First-principles data

Crystal & Space group & Case & Theory & Remark & Result \\
\hline
LiCuAs$_{2}$ (lithium copper arsenide) & Pna2$_{1}$, no. 33 & - & HSE06 & - & calculated bandgap energy 0.83 eV \\
silver beryllium aluminum oxide (AgBe3AlO5) & P-3m1 & - & r2SCAN & - & formation enthalpy -2.64 eV atom⁻¹ \\
silver manganese fluoride (AgMnF6) & P-1 & - & r2SCAN+U & - & net magnetization 0.25 μB/atom \\
HgCd$_{3}$GeTe$_{6}$ & C2, no. 5 & - & HSE06 & - & net magnetization 0.00 μB/atom \\
Sn$_{3}$S$_{4}$ (tin sulfide) & Pm-3m, no. 221 & - & r2SCAN+rVV10 & - & compression modulus 70 GPa \\
Rb$_{2}$NaTlZn$_{6}$O$_{8}$ & P2$_{1}$, no. 4 & temperature: 300 & r2SCAN & - & lattice thermal conductivity κ$_{L}$ in the c direction at room temperature from the phonon BTE with the r2SCAN functional 1.52 W/m-K \\
intermetallic TiTa$_{7}$ & R-3m, no. 166 & - & r2SCAN & the magnetic order is undecided & net magnetization 0.09 μB/atom \\
K$_{2}$MgTe$_{4}$ (potassium magnesium telluride) & I-42d, no. 122 & - & r2SCAN+rVV10 & - & mean atomic volume 39.5 Å3/atom \\